DFT results

Task: estimate the r²SCAN result for the neutral point defect v_Hf in monoclinic ordered Hf0.4Zr0.6N (C2/m) (pure-element reservoirs, 30-atom supercell).
Answer: formation enthalpy 2.04 eV

Q: What does SCAN give for the (11-20) surface of TaP (P-6m2) (9.9 Å film) (remark: doubtful: it includes the strain energy of another functional's geometry)?
A: The surface energy γ is 2.77 J/m^2.

Q: What does GGA-PBEsol give for a nanosheet of Pb3Bi5SbTe12?
A: The conduction band minimum below the vacuum level is 4.39 eV.

Q: What does GGA-PBEsol give for a (10-10) slab of NiAs-type scandium monotelluride (film thickness 7.0 Å)?
A: The WF is 3.82 eV.

Q: What does GGA-PBEsol give for the point defect B_C in orthorhombic Sn2CGe (Pmn2_1) (on 1 of 8 sublattice sites)?
A: The unit cell dimension a is 3.840 Å, the unit-cell parameter b is 8.001 Å, the lattice parameter c is 5.584 Å, the average distance from the dopant site to its 4 nearest neighbors is 2.264 Å and the ΔV_atom/V_atom is 0.280 %.

Q: What does GGA-PBE give for Al3GaSb4 (P3m1)?
A: The average volume per atom is 30.0 Å³/atom.

Q: What does DFT-LDA give for cubic SnPb3Se4 (Pm-3m)?
A: The average volume per atom is 27.1 Å³/atom.

Task: estimate the PBE+D3(BJ) result for a (010) slab of monoclinic indium monotelluride (C2/m) (film thickness 6.7 Å).
Answer: E_vac − E_VBM 4.71 eV

Q: What does DFT-LDA give for the neutral point defect H_i in cubic niobium carbide (F-43m) (C-rich limit, 32-atom supercell) (remark: doubtful: it includes the strain energy of another functional's geometry)?
A: The formation enthalpy is -0.44 eV.

Q: What does r²SCAN give for cobalt triphosphide skutterudite (remark: doubtful)?
A: The mean density of states in a window of roughly ±0.4 eV centred on EF is 0.036 states/eV per atom.

Q: What does GGA-PBE give for a (010) slab of orthorhombic In2GaPSb2 (Imm2) (film thickness 13.3 Å)?
A: The WF is 4.44 eV.

Q: What does GGA-PBEsol give for a film with its surfaces parallel to the (100) planes of MgZn2Te3 (~11 Å thick ({110} of the parent cubic lattice))?
A: The unit cell dimension a is 6.216 Å, the unit-cell parameter b is 13.14 Å, the average nearest-neighbour interatomic distance is 2.624 Å and the thickness between the outermost atoms is 9.271 Å.

Task: estimate the GGA-PBE result for a (110) slab of cubic ScPdZnAl (F-43m) (film thickness 4.5 Å).
Answer: mean density of states in a window of roughly ±0.2 eV centred on EF 0.630 states/eV per atom

Task: estimate the GGA-PBE result for monoclinic Cd2P3Cl (C2/c).
Answer: ⟨ε∞⟩ 8.511 and direction-averaged n(0) 2.917

Task: estimate the GGA-PBEsol result for C substituting for Ge (site 3 of 3) in Ge3Si5 (R3m) (1 in 12).
Answer: unit cell dimension a 3.860 Å, lattice parameter c 37.68 Å, average distance from the dopant site to its 4 nearest neighbors 2.037 Å and ΔV_atom/V_atom -4.005 %

Q: What does GGA-PBE give for the point defect N_S (site 2 of 3) in trigonal Cd2Zn2S3Se (P3m1) (on 1 of 12 sublattice sites)?
A: The unit cell dimension a is 3.978 Å, the lattice parameter c is 13.46 Å, the average distance from the dopant site to its 4 nearest neighbors is 2.054 Å and the ΔV_atom/V_atom is -3.310 %.

Task: estimate the PBEsol+D3(BJ) result for a (11-20) slab of A7 antimony (film thickness 8.8 Å) (remark: doubtful).
Answer: mean density of states in a window of roughly ±0.2 eV centred on EF 0.186 states/eV per atom

Q: What does GGA-PBE give for the neutral point defect Ta_Nb (site 2 of 2) in orthorhombic TaNb2BiO10 (Amm2) (pure-element reservoirs, 28-atom supercell)?
A: The formation enthalpy is -0.57 eV.

Q: What does GGA-PBE give for the neutral point defect v_Ta (site 1 of 2) in orthorhombic Ta3TiC4 (Pmmm) (cell size N_atoms = 32)?
A: The mean radial shift ⟨Δr⟩ of the defect's first neighbours (negative if inward) is 0.046 Å and the largest atomic shift in the host crystal is 0.057 Å.

Q: What does GGA-PBEsol give for a (001) slab of monoclinic ordered W0.6Mo0.4 (C2/m) (film thickness 5.0 Å)?
A: The WF is 3.91 eV.

Q: What does GGA-PBE give for a (111) slab of cubic LuIn3 (Pm-3m) (film thickness 5.2 Å) (remark: doubtful)?
A: The mean density of states in a window of roughly ±0.2 eV centred on EF is 0.767 states/eV per atom.

Task: estimate the GGA-PBE result for the (001) surface of AgCuF4 (P21/c) (8.0 Å film) (remark: doubtful: it includes the strain energy of another functional's geometry).
Answer: surface energy γ 0.08 J/m^2

Q: What does GGA-PBEsol give for the neutral point defect v_N (site 2 of 2) in β-silicon nitride (P6_3/m) (cell size N_atoms = 28) (remark: doubtful)?
A: The net spin magnetisation per cell is 0.305 μ_B and the highest spin magnetic moment among all atomic sites is 0.043 μ_B.

Q: What does GGA-PBE give for the (100) surface of tetragonal ZrOS (P4/nmm) (9.0 Å film)?
A: The conduction band minimum below the vacuum level is 4.35 eV.